Calculated properties

Experiment gives Fe3Se4 (monoclinic, pseudo NiAs type, C2/m) an ordered moment of 2.89 μB (powder, for Fe, 4.2 K, Fe(1) site, 2(c), neutron diffraction). Fe3Se4 (C2/m) (spins ferromagnetic) was studied in r2SCAN+rVV10, where its electronic density of states near the Fermi level (within about 0.4 eV) equals 0.576 states/eV per atom, its spin polarisation of the electronic states near the Fermi level equals -17.63 % and its maximum site-projected spin moment equals 1.679 μ_B.

Ni2In-type MnPtGa (spin polarization neglected) was studied in DFT (PBEsol), where its electronic density of states near the Fermi level (within about 0.4 eV) equals 1.807 states/eV per atom.

Within DFT (PBEsol), tantalum tungsten nitride (TaWN2) (P-6, No. 174) is found to have an electronic density of states near the Fermi level (within about 0.4 eV) of 0.471 states/eV per atom.

Within SCAN, Ga4Al4N7Sb (Cm) is found to have an electronic density of states near the Fermi level (within about 0.4 eV) of 0.079 states/eV per atom.

Within DFT (PBE), Se2 Te2 V1 W1 (P3m1, No. 156) is found to have an electronic density of states near the Fermi level (within about 0.4 eV) of 0.319 states/eV per atom, a spin polarisation of the electronic states near the Fermi level of -28.14 % and a maximum site-projected spin moment of 1.164 μ_B.

Measurements on unstrained Mn0.25TaS2 (alloy) find an ordered moment of 4.2 μB (for Mn, 4.2 K). tantalum manganese sulfide (Ta4MnS8) (P6_3/mmc, No. 194) (shear strain of +1.5% between the [1-100] and [11-20] directions) was studied in DFT (PBEsol) (remark: not the ground state), where its electronic density of states near the Fermi level (within about 0.4 eV) equals 0.383 states/eV per atom, its spin polarisation of the electronic states near the Fermi level equals 25.22 %, its maximum site-projected spin moment equals 3.193 μ_B, its ΔE vs. the undeformed cell equals 0.921 meV per atom and its shearing stress (τ) equals 1.158 GPa.

intermetallic TaNb5Mo6Al4 (C2, No. 5) ((001) biaxial strain, ε = -1.2%) was studied in DFT (PBE) (remark: doubtful), where its electronic density of states near the Fermi level (within about 0.4 eV) equals 0.846 states/eV per atom.

RuMo3Si8 (Cmmm) (+1% uniaxial strain along [010]) was studied in DFT (r2SCAN), where its electronic density of states near the Fermi level (within about 0.4 eV) equals 0.308 states/eV per atom.

Within DFT (PBE), C1 N2 Ta3 (Imm2, No. 44) (shear strain of +3.38% between the [001] and [100] directions) is found to have an electronic density of states near the Fermi level (within about 0.4 eV) of 0.229 states/eV per atom.

Within vdW-DF-cx, zirconium tantalum carbide (ZrTa2C3) (C2/m, No. 12) is found to have an electronic density of states near the Fermi level (within about 0.4 eV) of 0.282 states/eV per atom and a relative energy vs. Immm ordering of -9.378 meV per atom.

Within r2SCAN+rVV10, NiO (nickel oxide) (P4/nmm, No. 129) is found to have an electronic density of states near the Fermi level (within about 0.4 eV) of 0.697 states/eV per atom.

hafnium zirconium vanadium sulfide (HfZrV2S8) (P2/m, No. 10) (shear strain of +4.5% between the [010] and [100] directions) was studied in TPSS, where its electronic density of states near the Fermi level (within about 0.4 eV) equals 0.461 states/eV per atom, its spin polarisation of the electronic states near the Fermi level equals 74.20 % and its maximum site-projected spin moment equals 1.102 μ_B.

YInSiMoS8 (I-4m2) was studied in DFT (LDA) (remark: doubtful), where its electronic density of states near the Fermi level (within about 0.4 eV) equals 0.307 states/eV per atom.

Bi5 Ga6 Sb1 (Pmm2, No. 25) was studied in DFT (r2SCAN), where its electronic density of states near the Fermi level (within about 0.4 eV) equals 0.072 states/eV per atom.

Within DFT (PBE), hafnium zirconium niobium nitride (Hf3ZrNb2N6) (P3m1, No. 156) ((0001) biaxial strain, ε = -2%) is found to have an electronic density of states near the Fermi level (within about 0.4 eV) of 0.327 states/eV per atom, a ΔE vs. the undeformed cell of 13.31 meV per atom and a mean in-plane stress σ∥ (positive = tensile) of -8.735 GPa.

chromium molybdenum nitride (CrMo2N3) (P-3m1, No. 164) was studied in DFT (LDA), where its electronic density of states near the Fermi level (within about 0.4 eV) equals 0.586 states/eV per atom.

Within DFT (PBEsol), Sb4 Se1 Te1 (P-3m1, No. 164) (remark: doubtful) is found to have an electronic density of states near the Fermi level (within about 0.4 eV) of 0.444 states/eV per atom.

hafnium titanium nitride (Hf5TiN6) (C2/m, No. 12) was studied in DFT (PBEsol), where its electronic density of states near the Fermi level (within about 0.4 eV) equals 0.328 states/eV per atom.

niobium vanadium oxide (NbV3O8) (Cm, No. 8) (collinear AFM, moments changing sign from one (010) plane to the next) was studied in DFT (r2SCAN), where its electronic density of states near the Fermi level (within about 0.4 eV) equals 0.233 states/eV per atom, its maximum site-projected spin moment equals 1.207 μ_B and its energy relative to the ferromagnetically initialized configuration equals 1.45 meV per V atom.

molybdenum vanadium sulfide (Mo3VS8) (Imm2, No. 44) (shear strain of +3% between the [100] and [001] directions) was studied in r2SCAN+D3(BJ), where its electronic density of states near the Fermi level (within about 0.4 eV) equals 0.227 states/eV per atom, its ΔE vs. the undeformed cell equals 4.111 meV per atom and its shearing stress (τ) equals 2.493 GPa.

TaC (tantalum carbide) (R3m, No. 160) was studied in DFT (r2SCAN), where its electronic density of states near the Fermi level (within about 0.4 eV) equals 0.377 states/eV per atom.

Within DFT (PBEsol), intermetallic Pd4Au3Ag2In3 (P-3m1, No. 164) (at a pressure of 9 GPa) is found to have an electronic density of states near the Fermi level (within about 0.4 eV) of 0.317 states/eV per atom.

TaSi5C6 (P3m1) (-1.6% biaxial strain in the (11-20) plane) was studied in DFT (PBEsol), where its electronic density of states near the Fermi level (within about 0.4 eV) equals 0.179 states/eV per atom, its ΔE vs. the undeformed cell equals 9.169 meV per atom and its mean in-plane stress σ∥ (positive = tensile) equals -8.436 GPa.

Within DFT (PBEsol), cobalt titanium tungsten oxide (Co2TiWO8) (Amm2, No. 38) (remark: not the ground state) is found to have an electronic density of states near the Fermi level (within about 0.4 eV) of 0.546 states/eV per atom, a spin polarisation of the electronic states near the Fermi level of -50.42 % and a maximum site-projected spin moment of 2.778 μ_B.